DFT results

As substituting for Te in PbCd3Se3Te [Pmm2] (1 in 4) was studied in DFT (r2SCAN), where its lattice parameter along the a axis equals 4.451 Å, its unit-cell edge length b equals 9.080 Å, its c lattice constant equals 6.415 Å, its average distance from the dopant site to its 4 nearest neighbors equals 2.581 Å and its relative change in volume per atom equals -1.796 %. The neutral point defect V_Al (site 2 of 2) in TiPd4Al3 [No. 166] (32-atom supercell) was studied in DFT (r2SCAN), where its average DOS within approximately ±0.4 eV of the Fermi level equals 0.510 states/eV per atom. The neutral point defect Zr_Al in ZrAgAl [No. 157] (27-atom supercell) was studied in r2SCAN+SOC, where its average DOS within approximately ±0.4 eV of the Fermi level equals 0.677 states/eV per atom. Zn2HfO4 [No. 12] was studied in MS-B86bl, where its orientationally averaged effective hole mass (harmonic average) equals 1.795 mₑ. The neutral point defect Cu_Pd (site 1 of 2) in RhPd4Cu5 [No. 123] (40-atom supercell) was studied in r2SCAN+rVV10, where its average DOS within approximately ±0.4 eV of the Fermi level equals 0.828 states/eV per atom, its DOS spin polarization near EF equals -21.99 %, its total spin moment per cell equals 5.335 μ_B and its largest on-site spin moment equals 0.959 μ_B. Within rVV10, Hf3TiS4Se4 [No. 6] (remark: without LO-TO splitting) is found to have a highest phonon wavenumber at q = 0 (without LO–TO splitting) of 308 cm⁻¹. Within hybrid DFT (HSE06), the neutral point defect Al_In in ordered In0.25Al0.75P [No. 7] (32-atom supercell) is found to have a mean radial displacement of the defect's first coordination shell (positive outward) of -0.133 Å and a displacement d_max of the most displaced host atom of 0.149 Å. Within MS0, the (10-11) Cs3Bi2Cl9 surface [No. 150] (film 10.8 angstroms in thickness) is found to have a conduction band minimum below the vacuum level of 3.10 eV. The point defect Zn_Al in chalcopyrite LiAlTe2 (on 1 of 10 sublattice sites) was studied in r2SCAN+rVV10, where its substitution energy E_sub equals 1.46 eV. Within SevenNet-0 (machine-learned potential), the neutral point defect V_Zn in La13Zn2 [No. 2] (30-atom supercell, La-rich conditions) is found to have a defect formation energy of 0.35 eV. the (0001) Ba3RuN3 surface [No. 176] (film 5.5 angstroms in thickness) was studied in DFT (LDA), where its average DOS within approximately ±0.2 eV of the Fermi level equals 1.220 states/eV per atom. Li2CaAg2P2 [No. 166] was studied in PET-OMat-S (machine-learned potential), where its second-order elastic constant C44 equals 22.29 GPa, its ν (Hill average) equals 0.274, its vL (polycrystal) equals 4.633 km/s, its S-wave velocity of the polycrystalline material equals 2.586 km/s and its θD from elastic constants equals 328.7 K. the (11-20) Hf3C2 surface [No. 166] (film 6.5 angstroms in thickness) was studied in DFT-PBEsol, where its γ_surf equals 3.07 J/m2. The (11-20) surface of Zr2TiN [P63/mmc] (6.3 Å film) was studied in HISS, where its average DOS within approximately ±0.2 eV of the Fermi level equals 0.689 states/eV per atom. Within hybrid DFT (HSE06), the point defect P_As in La4BiAs2 [No. 11] (on 1 of 8 sublattice sites) is found to have a substitution energy E_sub of -0.06 eV. Within PET-OMat-S (machine-learned potential), Nb4Co5Ni3 [No. 6] is found to have a volume per atom of 12.8 Å³ per atom. Ti4CrWGa4 [P4/m] was studied in DFT-PBEsol, where its net magnetization equals 0.23 μB per atom. Sr3SbO6 [No. 148] was studied in DFT (LDA), where its average DOS within approximately ±0.4 eV of the Fermi level equals 0.846 states/eV per atom. TaWS2Se2 [R3m] was studied in optB88-vdW, where its average DOS within approximately ±0.4 eV of the Fermi level equals 0.369 states/eV per atom. ordered Sc4Se0.5S2.5 [No. 71] was studied in MACE-MPA-0 (machine-learned potential), where its volume per atom equals 19.4 Å³ per atom. the (110) ScHfIrPd surface [No. 216] (film 11.5 angstroms in thickness) was studied in HISS+SOC (remark: doubtful: it includes the strain energy of another functional's geometry), where its γ_surf equals 1.59 J/m2. The point defect W_Ti (site 1 of 3) in Ti4Ni3 [No. 148] (on 1 of 16 sublattice sites) was studied in PET-OMat-S (machine-learned potential), where its substitution energy E_sub equals -0.35 eV. Within v2-sregTM, the (001) MgScPt surface [No. 62] (film 4.1 angstroms in thickness) (remark: doubtful) is found to have an average DOS within approximately ±0.2 eV of the Fermi level of 0.556 states/eV per atom. Within DFT (LDA), MAX-phase Ti2GaN is found to have an average DOS within approximately ±0.4 eV of the Fermi level of 0.436 states/eV per atom.